Simulation summary

## fluorite-type CoSi₂ in Fm-3m, Co-site Pd, on 1 of 8 sublattice sites
DFT (PBE) results
N(E) within ~0.4 eV of E_F: 0.306 states/eV per atom